First-principles data

When an In atom (with a share of the trapped electrons; neighbours O at 2.13, 2.16, 2.20 and 2.32 Å; nearest metal Ga at 3.11 Å; 1.41 Å from the defect) at an O vacancy (charge 0; the missing O was bonded to 3 In and 1 Zn; nearest metals In at 1.4 Å, In at 2.0 Å, In at 2.7 Å, Zn at 2.7 Å and Ga at 3.1 Å) in a-InGaZnO4 cooled at a rate of 3 × 10¹² K/s is calculated with DFT-r2SCAN (remark: such values missed their lab check, which had only other elements; a learned potential made the glass; it may ionize in a larger cell), the C_Q(¹¹⁵In) is 174 MHz and the quadrupolar asymmetry is 0.54. When an In atom (bonded to 5 O at 2.07 to 2.31 Å) in amorphous In-Ga-Zn-O (In:Ga:Zn = 2:1:1) (undefected host, quenched structure no. 4) is calculated with LAK on r2SCAN geometries (remark: such values missed their lab check, which had only other elements; a learned potential made the glass), the C_Q(¹¹⁵In) is -233 MHz. When an In atom (bonded to 6 O at 2.11 to 2.59 Å) in amorphous In-Ga-Zn-O (In:Ga:Zn = 1:1:4) (undefected host, quenched structure no. 2) is calculated with HSE06 on r2SCAN geometries (remark: such values missed their lab check, which had only other elements; a learned potential made the glass), the C_Q(¹¹⁵In) is 247 MHz. We ran LAK on r2SCAN geometries on an In atom (bonded to 6 O; 2.74 Å from the defect) at an O vacancy holding two H (charge +2; as one H on metal and a hydroxyl; the missing O was bonded to 1 In and 2 Ga; nearest metals In at 1.8 Å, Ga at 1.8 Å, Ga at 2.7 Å, Ga at 2.9 Å and Ga at 3.5 Å) in amorphous In-Ga oxide (In:Ga = 3:1) (remark: such values missed their lab check, which had only other elements; a learned potential made the glass) and found that its C_Q(¹¹⁵In) is -156 MHz.